Simulation summary

According to DFT (PBEsol), Ge₇Si₅ in P3m1 has a computed energy of the lowest unoccupied state relative to the highest occupied state of 0.172 eV.